{"formula": "Y₂W₂O₇", "sg": "C2/m, No. 12", "xc": "r²SCAN+U", "formation energy per atom [eV/atom]": -2.94}
{"formula": "TlCu(SO4)2", "sg": "P-3", "xc": "r2SCAN", "formation energy per atom [eV/atom]": -1.22}
{"formula": "Sc₄TiSb₅", "sg": "I4/mmm, No. 139", "xc": "r2SCAN", "formation energy per atom [eV/atom]": -0.96}
{"formula": "C₃H₃O₃F₄", "sg": "C2/c, No. 15", "xc": "r²SCAN+rVV10", "formation energy per atom [eV/atom]": -1.27}
{"formula": "Y₂NiRh₃As₄", "sg": "P4̄m2, No. 115", "xc": "r2SCAN", "formation energy per atom [eV/atom]": -0.89}
{"formula": "C₇H₁₂ClCuN₅O₆", "sg": "P1̄, No. 2", "xc": "r²SCAN+rVV10", "formation energy per atom [eV/atom]": -0.50}
{"formula": "TiFe₂Pt₃", "sg": "Pmmm, No. 47", "xc": "r2SCAN", "formation energy per atom [eV/atom]": -0.60}
{"formula": "Ca₂MnTcN₄", "sg": "Pmmn, No. 59", "xc": "r2SCAN", "formation energy per atom [eV/atom]": -0.78}
{"formula": "WMo₂Cr", "sg": "F4̄3m, No. 216", "xc": "r2SCAN", "formation energy per atom [eV/atom]": 0.12}
{"formula": "YPd4Ga2", "sg": "P42/mnm", "xc": "r2SCAN", "formation energy per atom [eV/atom]": -0.78}
{"formula": "C₁₆H₁₃Cl₅CoN₄", "sg": "P1̄, No. 2", "xc": "r²SCAN+rVV10", "formation energy per atom [eV/atom]": -0.21}
{"formula": "HgH₂SeBr₂", "sg": "Cmc2₁, No. 36", "xc": "r²SCAN+rVV10", "formation energy per atom [eV/atom]": -0.27}
{"formula": "Ag₄Ga₅Al", "sg": "P2/m, No. 10", "xc": "r2SCAN", "formation energy per atom [eV/atom]": 0.07}
{"formula": "C10H8Br2CdCl2N2", "sg": "P21/c", "xc": "r²SCAN+rVV10", "formation energy per atom [eV/atom]": -0.17}
{"formula": "Na₂Y₂O(BO₃)₂", "sg": "P2₁/c, No. 14", "xc": "r2SCAN", "formation energy per atom [eV/atom]": -3.03}
{"formula": "Ba₂IrPt₃Sn₄", "sg": "P4̄m2, No. 115", "xc": "r2SCAN", "formation energy per atom [eV/atom]": -0.75}
{"formula": "TlMoCl₅", "sg": "P1̄, No. 2", "xc": "r²SCAN+U+rVV10", "formation energy per atom [eV/atom]": -1.12}
{"formula": "Ba2BiTe", "sg": "Cmcm", "xc": "r²SCAN+rVV10", "formation energy per atom [eV/atom]": -1.52}
{"formula": "CoNi₃Rh", "sg": "C2/c, No. 15", "xc": "r2SCAN", "formation energy per atom [eV/atom]": 0.00}
{"formula": "MnIr3Al2", "sg": "P4/mmm", "xc": "r2SCAN", "formation energy per atom [eV/atom]": -0.85}
{"formula": "Rb2TlAlCl6", "sg": "P21/c", "xc": "r²SCAN+rVV10", "formation energy per atom [eV/atom]": -1.93}
{"formula": "Mg₂ZrZn₄", "sg": "Immm, No. 71", "xc": "r2SCAN", "formation energy per atom [eV/atom]": -0.20}
{"formula": "Ba₂GaRuO₆", "sg": "Fm3̄m, No. 225", "xc": "r2SCAN", "formation energy per atom [eV/atom]": -2.25}
{"formula": "Li₂AgTcF₈", "sg": "Cmmm, No. 65", "xc": "r2SCAN", "formation energy per atom [eV/atom]": -2.43}
{"formula": "RbNdGeS₄", "sg": "P2₁/m, No. 11", "xc": "r²SCAN+rVV10", "formation energy per atom [eV/atom]": -1.49}
{"formula": "La2PdAu3Sn2", "sg": "P3m1", "xc": "r2SCAN", "formation energy per atom [eV/atom]": -0.79}
{"formula": "YAcFe₂O₆", "sg": "Cm, No. 8", "xc": "r²SCAN+U", "formation energy per atom [eV/atom]": -2.81}
{"formula": "C₁₀H₆Cl₆HgN₂", "sg": "P4̄b2, No. 117", "xc": "r²SCAN+rVV10", "formation energy per atom [eV/atom]": -0.16}
{"formula": "LuB₆O₉(OH)₃", "sg": "R3c, No. 161", "xc": "r2SCAN", "formation energy per atom [eV/atom]": -2.47}
{"formula": "Y₃BiSe", "sg": "Pnma, No. 62", "xc": "r²SCAN+rVV10", "formation energy per atom [eV/atom]": -1.26}
{"formula": "K₃LiTl₂I₆", "sg": "C2/m, No. 12", "xc": "r²SCAN+rVV10", "formation energy per atom [eV/atom]": -1.28}
{"formula": "Y₂Rh₁₂P₇", "sg": "P3̄, No. 147", "xc": "r2SCAN", "formation energy per atom [eV/atom]": -1.02}